## a-HfO₂ (6.7 OH/nm²), reacted HfCp(NMe2)3 (split into C9H17HfN2 (on O) and C2H7N (with H from the slab, with no bond to the surface)), coverage 0.84 per nm²
r2SCAN on r2SCAN+rVV10 geometries results
remark: one small patch, and a learned potential made the glass; other products may be lower
vacuum-level shift upon adsorption (vs. the adsorbate-free surface): 0.51 eV

## dehydrated amorphous SiO₂ surface exposing strained silicon atoms and bearing 1.4 free OH groups per square nanometer, intact adsorbed 1,2,4-triazole, coverage 0.69 per nm²
r2SCAN on r2SCAN+rVV10 geometries results
remark: one small patch, and a learned potential made the glass; the surface is metastable, as it has a lower form
vacuum-level shift upon adsorption (vs. the adsorbate-free surface): -1.21 eV

## Si(100)-(2×1), with one Cl on each dimer atom, reacted F2 (split into 2 × F (on Si)), coverage 0.85 per nm²
r2SCAN on r2SCAN+rVV10 geometries results
remark: other products may be lower
vacuum-level shift upon adsorption (vs. the adsorbate-free surface): 0.02 eV

## a-InGaZnO₄ (6.9 OH/nm²), reacted MoF6 (turned into F6MoO (with O from the slab, on In and Zn)), coverage 0.86 per nm²
r2SCAN on r2SCAN+rVV10 geometries results
remark: one small patch, and a learned potential made the glass; the surface is metastable, as it has a lower form; other products may be lower
vacuum-level shift upon adsorption (vs. the adsorbate-free surface): 0.76 eV

## bare (101̄0) face of AlN, intact adsorbed ZrCl4, coverage 1.08 per nm²
r2SCAN on r2SCAN+rVV10 geometries results
vacuum-level shift upon adsorption (vs. the adsorbate-free surface): 0.26 eV

## bare α-Al2O3(0001), reacted SiH3(NiPr2) (split into C6H16NSi (on Al and O) and H (on Al)), coverage 0.73 per nm²
r2SCAN on r2SCAN+rVV10 geometries results
remark: other products may be lower
vacuum-level shift upon adsorption (vs. the adsorbate-free surface): -0.54 eV

## hydroxylated wurtzite ZnO(0001), with 5.6 bridging OH per nm², intact adsorbed MoO2Cl2, coverage 0.92 per nm²
r2SCAN on r2SCAN+rVV10 geometries results
remark: the slab has an unscreened polarization field; partly dissociated, with a bond stretched by over 18%; a bond of the surface opens
vacuum-level shift upon adsorption (vs. the adsorbate-free surface): 1.97 eV

## 4H-SiC(0001) surface with one OH bonded to each topmost Si atom, intact adsorbed HfF4, coverage 1.02 per nm²
r2SCAN on r2SCAN+rVV10 geometries results
remark: an idealized termination
vacuum-level shift upon adsorption (vs. the adsorbate-free surface): 1.67 eV

## (0001) face of beta-Si₃N₄ bearing 6.0 NH₂ and 6.0 NH species per square nanometre, intact adsorbed SiH2, coverage 0.67 per nm²
r2SCAN on r2SCAN+rVV10 geometries results
vacuum-level shift upon adsorption (vs. the adsorbate-free surface): 0.91 eV

## clean monoclinic ZrO₂(1̄11) slab, intact adsorbed SiMe3(NMe2), coverage 0.75 per nm²
r2SCAN on r2SCAN+rVV10 geometries results
vacuum-level shift upon adsorption (vs. the adsorbate-free surface): -0.79 eV